## La2Au4CuGa3 (P-4m2), Pd_{Au} defect (site 3 of 3), 5% Pd-doped
r2SCAN meta-GGA results
density of states within about 0.4 eV of the Fermi level: 0.517 states/eV per atom

## InGaPSb (P3m1), Si substituting for P, 11.1% Si
DFT-LDA results
density of states within about 0.4 eV of the Fermi level: 0.149 states/eV per atom

## RhNiP (P31m), Se_{P} defect (3-fold site), 1 out of 9
v2-sregTM results
density of states within about 0.4 eV of the Fermi level: 0.422 states/eV per atom

## Mg4Pd3In (P4/mmm), neutral V_{In} defect, 32-atom simulation cell
r2SCAN meta-GGA results
density of states within about 0.4 eV of the Fermi level: 0.326 states/eV per atom